| Formula | Method | Remark | Thermochemical onset at 0 K [eV] |
|---|---|---|---|
| gas-phase dissociative ionization e⁻ + SiH3(CH2tBu) → SiH2(CH2tBu)⁺ + H + 2 e⁻ | B2GP-PLYP-D3(BJ)//ωB97X-D3(BJ) | not checked against measurements | 10.55 |
| gas-phase dissociative electron attachment e⁻ + MoMe → Mo + CH3⁻ | PBE0-D3(BJ)//ωB97X-D3(BJ) | not checked against measurements | 2.12 |
| gas-phase reaction e + NbCl₅(CO) → NbCl₄(CO) + Cl⁺ + 2e | ωB97M-V//ωB97X-D3(BJ) | not checked against measurements | 15.68 |
| gas-phase ion-pair dissociation e⁻ + IrCl₃Br → IrCl₃⁺ + Br⁻ + e⁻ | r2SCAN-D4//ωB97X-D3(BJ) | not checked against measurements; a ground state's spin is unsure | 8.01 |